Calculated properties

formula & space group & case & method & remark & γ$_{surf}$ [J/m²] \\
\hline
WMo & P4/nmm & (100) surface, 8.9 Å film & r²SCAN+SOC & - & 3.30 \\
hexagonal Au1 C2 S1 V4(11-20) & P-6m2 & 4.5-Å-thick slab & r²SCAN+D3(BJ)-ATM & - & 2.43 \\
monoclinic Cd2 Pb1 Se4 Zn1(010) & Cm & 8.5-Å-thick slab & DFT-LDA & doubtful: it includes the strain energy of another functional's geometry & 0.27 \\
PdNi2Si4 & R-3m & (11-20) surface, 9.1 Å film & r2SCAN meta-GGA & - & 1.59 \\